According to optB88-vdW//rev-vdW-DF2, the reaction CH3NHCH2* → CH3NHCH* + H* on Ru(10-11) (remark: not checked against measurements) has an energy of reaction with all species adsorbed separately of -0.30 eV.
According to optB88-vdW//r2SCAN+rVV10, the reaction Hf(MeCp)2Me(OMe) → Hf(MeCp)2(OMe)* + Me* (opening one of the surface's Si-O bonds; Hf(MeCp)2Me(OMe) = methoxo(methyl)bis(methylcyclopentadienyl)hafnium) on a-SiO2 substrate with 4.1 Si-CH3 sites per square nanometre (surface cell area 1.45 nm²) (remark: not checked against measurements; may include the release of crowding strain; one patch of a glass that a learned potential made; the slab may have a lower form) has a reaction energy to the adsorbed products relative to the separated reactants (annealed surface) of -1.31 eV.
At the rev-vdW-DF2 level, the reaction W(Cp)* → W* + (Cp)* on W(110) (remark: this method puts whole depositions too far uphill) shows an energy of reaction with all species adsorbed separately of -0.06 eV.
According to RPBE//rev-vdW-DF2, MoBr2* decomposition to MoBr* + Br* over Mo/N-terminated β-Mo2N(001) (remark: this method puts whole depositions too far uphill) has an energy of reaction with all species adsorbed separately of 0.04 eV.